Computed values

## zincblende indium arsenide (space group No. 216), As vacancy, q = +1, without phonon-carrier scattering
r2SCAN + T-matrix and Boltzmann transport results
remark: this method missed its lab check on dopants that give free carriers; the defect's scattering is probably a little low; the host's gap nearly or wholly closes in this functional; a lower structure may have been missed; this charge state may not be the stable one
defect concentration nd that lowers κL by 10% at 300 K: 1.5e+18 cm⁻³
defect concentration nd that lowers κL by 50% at 300 K: 3e+19 cm⁻³

## zincblende gallium arsenide (space group No. 216), point defect I_As, q = +2, without phonon-carrier scattering
HSE06 (partly with r2SCAN force constants) + T-matrix and Boltzmann transport results
remark: the same calculation in r2SCAN missed its lab check on dopants that give free carriers; the defect's scattering is probably a little low
defect concentration nd that lowers κL by 10% at 300 K: 7.7e+18 cm⁻³
defect concentration nd that lowers κL by 50% at 300 K: 1.2e+20 cm⁻³

## α-aluminum oxide, point defect P_Al, neutral defect, directionally averaged
PBEsol (partly with r2SCAN force constants) + T-matrix and Boltzmann transport results
remark: the same calculation in r2SCAN missed its lab check
defect concentration nd that lowers κL by 10% at 300 K: 3.6e+19 cm⁻³
defect concentration nd that lowers κL by 50% at 300 K: 6.5e+20 cm⁻³

## zincblende aluminum arsenide (space group No. 216), point defect Sb_Al, neutral charge state
HSE06 (partly with r2SCAN force constants) + T-matrix and Boltzmann transport results
remark: the same calculation in r2SCAN missed its lab check; from a small supercell, whose images affect the defect strongly; the force constants are rough
defect concentration nd that lowers κL by 10% at 300 K: 1.1e+18 cm⁻³
defect concentration nd that lowers κL by 50% at 300 K: 1.8e+19 cm⁻³